Computed values

Q: What does HSE06+SOC give for p-type conduction in BGa₂O₆Y (space group C2/c)?
A: The thermoelectric power (TEP) at 300 K with doping of 1e+18 per cubic centimetre is 651 uV/K, the thermoelectric power (TEP) at 300 K with doping of 1e+19 per cubic centimetre is 454 uV/K, the thermoelectric power (TEP) at 300 K with doping of 1e+20 per cubic centimetre is 266 uV/K and the thermoelectric power (TEP) at 300 K with doping of 1e+21 per cubic centimetre is 124 uV/K.

Q: What does HSE06+SOC give for holes in Ca2Ti2SnO8 (space group C2/m)?
A: The thermoelectric power (TEP) at 300 K with doping of 1e+18 per cubic centimetre is 746 uV/K, the thermoelectric power (TEP) at 300 K with doping of 1e+19 per cubic centimetre is 548 uV/K, the thermoelectric power (TEP) at 300 K with doping of 1e+20 per cubic centimetre is 350 uV/K and the thermoelectric power (TEP) at 300 K with doping of 1e+21 per cubic centimetre is 162 uV/K.

Q: What does HSE06+SOC give for p-type conduction in Ca₃Ga₂Ge₄O₁₄ (space group C2) (remark: The holes are so heavy that they may hop rather than move in bands, which the calculation assumes)?
A: The thermoelectric power (TEP) at 300 K with doping of 1e+18 per cubic centimetre is 746 uV/K, the thermoelectric power (TEP) at 300 K with doping of 1e+19 per cubic centimetre is 548 uV/K, the thermoelectric power (TEP) at 300 K with doping of 1e+20 per cubic centimetre is 349 uV/K and the thermoelectric power (TEP) at 300 K with doping of 1e+21 per cubic centimetre is 144 uV/K.

Q: What does r²SCAN+SOC give for p-type conduction in Ca₄N₄Si (space group P2₁/c) (remark: The holes are so heavy that they may hop rather than move in bands, which the calculation assumes)?
A: The thermoelectric power (TEP) at 300 K with doping of 1e+18 per cubic centimetre is 688 uV/K, the thermoelectric power (TEP) at 300 K with doping of 1e+19 per cubic centimetre is 490 uV/K, the thermoelectric power (TEP) at 300 K with doping of 1e+20 per cubic centimetre is 295 uV/K and the thermoelectric power (TEP) at 300 K with doping of 1e+21 per cubic centimetre is 112 uV/K.

Q: What does HSE06+SOC give for n-type carriers in Ca₅SnTe₆ (space group C2/m)?
A: The thermoelectric power (TEP) at 300 K with doping of 1e+18 per cubic centimetre is -484 uV/K, the thermoelectric power (TEP) at 300 K with doping of 1e+19 per cubic centimetre is -289 uV/K, the thermoelectric power (TEP) at 300 K with doping of 1e+20 per cubic centimetre is -116 uV/K and the thermoelectric power (TEP) at 300 K with doping of 1e+21 per cubic centimetre is -25 uV/K.

Task: estimate the r²SCAN+SOC result for p-type conduction in AsMgS₃ (space group C2/m).
Answer: thermoelectric power (TEP) at 300 K with doping of 1e+18 per cubic centimetre 711 uV/K, thermoelectric power (TEP) at 300 K with doping of 1e+19 per cubic centimetre 513 uV/K, thermoelectric power (TEP) at 300 K with doping of 1e+20 per cubic centimetre 318 uV/K and thermoelectric power (TEP) at 300 K with doping of 1e+21 per cubic centimetre 137 uV/K

Task: estimate the r²SCAN+SOC result for n-type carriers in Ag₂O₆TeZn₂ (space group C2/m).
Answer: thermoelectric power (TEP) at 300 K with doping of 1e+18 per cubic centimetre -393 uV/K, thermoelectric power (TEP) at 300 K with doping of 1e+19 per cubic centimetre -203 uV/K and thermoelectric power (TEP) at 300 K with doping of 1e+20 per cubic centimetre -63 uV/K

Q: What does r²SCAN+SOC give for p-type conduction in In₂O₅P (space group P1̄)?
A: The thermoelectric power (TEP) at 300 K with doping of 1e+18 per cubic centimetre is 705 uV/K, the thermoelectric power (TEP) at 300 K with doping of 1e+19 per cubic centimetre is 507 uV/K, the thermoelectric power (TEP) at 300 K with doping of 1e+20 per cubic centimetre is 311 uV/K and the thermoelectric power (TEP) at 300 K with doping of 1e+21 per cubic centimetre is 126 uV/K.

Q: What does r²SCAN+SOC give for p-type conduction in HgTe₃Zn₂ (space group Cc) (remark: The undoped crystal's own electrons and holes change the coefficient by 10 μV/K or more up to 10¹⁸ per cm³ at 900 K, and the second set's often at heavier doping and lower temperature too. Those values hang on the gap, and on giving electrons and holes the same relaxation time. r2SCAN usually makes a gap too narrow. HSE06 gives these bands a gap of 1.14 eV)?
A: The thermoelectric power (TEP) at 300 K with doping of 1e+18 per cubic centimetre is 446 uV/K, the thermoelectric power (TEP) at 300 K with doping of 1e+19 per cubic centimetre is 254 uV/K, the thermoelectric power (TEP) at 300 K with doping of 1e+20 per cubic centimetre is 95 uV/K and the thermoelectric power (TEP) at 300 K with doping of 1e+21 per cubic centimetre is 28 uV/K.

Q: What does r²SCAN+SOC give for p-type conduction in H₄O₄P₂Sr (space group C2/c)?
A: The thermoelectric power (TEP) at 300 K with doping of 1e+18 per cubic centimetre is 701 uV/K, the thermoelectric power (TEP) at 300 K with doping of 1e+19 per cubic centimetre is 503 uV/K, the thermoelectric power (TEP) at 300 K with doping of 1e+20 per cubic centimetre is 309 uV/K and the thermoelectric power (TEP) at 300 K with doping of 1e+21 per cubic centimetre is 138 uV/K.

Q: What does r²SCAN+SOC give for p-type conduction in InK₂NaP₂ (space group Ibam)?
A: The thermoelectric power (TEP) at 300 K with doping of 1e+18 per cubic centimetre is 593 uV/K, the thermoelectric power (TEP) at 300 K with doping of 1e+19 per cubic centimetre is 395 uV/K, the thermoelectric power (TEP) at 300 K with doping of 1e+20 per cubic centimetre is 201 uV/K and the thermoelectric power (TEP) at 300 K with doping of 1e+21 per cubic centimetre is 66 uV/K.

Task: estimate the HSE06+SOC result for n-type carriers in FeB-type HfSi.
Answer: thermoelectric power (TEP) at 300 K with doping of 1e+18 per cubic centimetre -21 uV/K, thermoelectric power (TEP) at 300 K with doping of 1e+19 per cubic centimetre -21 uV/K, thermoelectric power (TEP) at 300 K with doping of 1e+20 per cubic centimetre -22 uV/K and thermoelectric power (TEP) at 300 K with doping of 1e+21 per cubic centimetre -23 uV/K

Q: What does HSE06+SOC give for electrons in AgCuS (space group Pnma)?
A: The thermoelectric power (TEP) at 300 K with doping of 1e+18 per cubic centimetre is -440 uV/K, the thermoelectric power (TEP) at 300 K with doping of 1e+19 per cubic centimetre is -247 uV/K, the thermoelectric power (TEP) at 300 K with doping of 1e+20 per cubic centimetre is -96 uV/K and the thermoelectric power (TEP) at 300 K with doping of 1e+21 per cubic centimetre is -66 uV/K.

Task: estimate the r²SCAN+SOC result for holes in BaWO4 (space group P21/c) (remark: The holes are so heavy that they may hop rather than move in bands, which the calculation assumes).
Answer: thermoelectric power (TEP) at 300 K with doping of 1e+18 per cubic centimetre 670 uV/K, thermoelectric power (TEP) at 300 K with doping of 1e+19 per cubic centimetre 472 uV/K, thermoelectric power (TEP) at 300 K with doping of 1e+20 per cubic centimetre 278 uV/K and thermoelectric power (TEP) at 300 K with doping of 1e+21 per cubic centimetre 109 uV/K

Q: What does r²SCAN+SOC give for electrons in CaCuP (space group P63/mmc) (remark: The undoped crystal's own electrons and holes change the coefficient by 10 μV/K or more up to 10²⁰ per cm³ at 300 K, up to 10²¹ at 600 K and up to 10²¹ at 900 K, and the second set's often at heavier doping and lower temperature too. Those values, of which some even have their sign reversed, hang on the overlap, and on giving electrons and holes the same relaxation time. r2SCAN can close a real gap. HSE06 gives these bands a gap of 0.40 eV)?
A: The thermoelectric power (TEP) at 300 K with doping of 1e+18 per cubic centimetre is 11 uV/K, the thermoelectric power (TEP) at 300 K with doping of 1e+19 per cubic centimetre is -3 uV/K, the thermoelectric power (TEP) at 300 K with doping of 1e+20 per cubic centimetre is -103 uV/K and the thermoelectric power (TEP) at 300 K with doping of 1e+21 per cubic centimetre is -81 uV/K.

Task: estimate the HSE06+SOC result for p-type conduction in ordered Ba₀.₂Sr₀.₈S (space group Immm).
Answer: thermoelectric power (TEP) at 300 K with doping of 1e+18 per cubic centimetre 546 uV/K, thermoelectric power (TEP) at 300 K with doping of 1e+19 per cubic centimetre 350 uV/K, thermoelectric power (TEP) at 300 K with doping of 1e+20 per cubic centimetre 178 uV/K and thermoelectric power (TEP) at 300 K with doping of 1e+21 per cubic centimetre 87 uV/K

Task: estimate the HSE06+SOC result for holes in CsSH (space group I4/m).
Answer: thermoelectric power (TEP) at 300 K with doping of 1e+18 per cubic centimetre 597 uV/K, thermoelectric power (TEP) at 300 K with doping of 1e+19 per cubic centimetre 401 uV/K, thermoelectric power (TEP) at 300 K with doping of 1e+20 per cubic centimetre 222 uV/K and thermoelectric power (TEP) at 300 K with doping of 1e+21 per cubic centimetre 108 uV/K

Q: What does r²SCAN+SOC give for holes in ErZnAsO (space group P4/nmm)?
A: The thermoelectric power (TEP) at 300 K with doping of 1e+18 per cubic centimetre is 517 uV/K, the thermoelectric power (TEP) at 300 K with doping of 1e+19 per cubic centimetre is 333 uV/K, the thermoelectric power (TEP) at 300 K with doping of 1e+20 per cubic centimetre is 189 uV/K and the thermoelectric power (TEP) at 300 K with doping of 1e+21 per cubic centimetre is 60 uV/K.

Task: estimate the HSE06+SOC result for p-type conduction in O₁₅Sr₅Ta₄ (space group P3̄m1).
Answer: thermoelectric power (TEP) at 300 K with doping of 1e+18 per cubic centimetre 573 uV/K, thermoelectric power (TEP) at 300 K with doping of 1e+19 per cubic centimetre 376 uV/K, thermoelectric power (TEP) at 300 K with doping of 1e+20 per cubic centimetre 185 uV/K and thermoelectric power (TEP) at 300 K with doping of 1e+21 per cubic centimetre 44 uV/K

Q: What does HSE06+SOC give for p-type conduction in BaF₆Sn (space group R3̄) (remark: The holes are so heavy that they may hop rather than move in bands, which the calculation assumes)?
A: The thermoelectric power (TEP) at 300 K with doping of 1e+18 per cubic centimetre is 898 uV/K, the thermoelectric power (TEP) at 300 K with doping of 1e+19 per cubic centimetre is 700 uV/K, the thermoelectric power (TEP) at 300 K with doping of 1e+20 per cubic centimetre is 502 uV/K and the thermoelectric power (TEP) at 300 K with doping of 1e+21 per cubic centimetre is 303 uV/K.

Q: What does r²SCAN+SOC give for n-type carriers in MgO₆PtSr₃ (space group R3̄c) (remark: The electrons are so heavy that they may hop rather than move in bands, which the calculation assumes)?
A: The thermoelectric power (TEP) at 300 K with doping of 1e+18 per cubic centimetre is -794 uV/K, the thermoelectric power (TEP) at 300 K with doping of 1e+19 per cubic centimetre is -595 uV/K, the thermoelectric power (TEP) at 300 K with doping of 1e+20 per cubic centimetre is -398 uV/K and the thermoelectric power (TEP) at 300 K with doping of 1e+21 per cubic centimetre is -209 uV/K.

Q: What does r²SCAN+SOC give for n-type carriers in gamma-N₅P₃?
A: The thermoelectric power (TEP) at 300 K with doping of 1e+18 per cubic centimetre is -601 uV/K, the thermoelectric power (TEP) at 300 K with doping of 1e+19 per cubic centimetre is -403 uV/K, the thermoelectric power (TEP) at 300 K with doping of 1e+20 per cubic centimetre is -209 uV/K and the thermoelectric power (TEP) at 300 K with doping of 1e+21 per cubic centimetre is -52 uV/K.

Q: What does r²SCAN+SOC give for p-type conduction in Al₂O₇Rb₂Sb₂ (space group P3̄m1)?
A: The thermoelectric power (TEP) at 300 K with doping of 1e+18 per cubic centimetre is 755 uV/K, the thermoelectric power (TEP) at 300 K with doping of 1e+19 per cubic centimetre is 557 uV/K, the thermoelectric power (TEP) at 300 K with doping of 1e+20 per cubic centimetre is 358 uV/K and the thermoelectric power (TEP) at 300 K with doping of 1e+21 per cubic centimetre is 159 uV/K.

Q: What does r²SCAN+SOC give for p-type conduction in half-Heusler BiHfIr (remark: The undoped crystal's own electrons and holes change the coefficient by 10 μV/K or more up to 10¹⁹ per cm³ at 300 K, up to 10²⁰ at 600 K and up to 10²⁰ at 900 K, and the second set's often at heavier doping and lower temperature too. Those values, of which some even have their sign reversed, hang on the gap, and on giving electrons and holes the same relaxation time. HSE06 gives these bands no gap)?
A: The thermoelectric power (TEP) at 300 K with doping of 1e+18 per cubic centimetre is -16 uV/K, the thermoelectric power (TEP) at 300 K with doping of 1e+19 per cubic centimetre is 110 uV/K, the thermoelectric power (TEP) at 300 K with doping of 1e+20 per cubic centimetre is 107 uV/K and the thermoelectric power (TEP) at 300 K with doping of 1e+21 per cubic centimetre is 44 uV/K.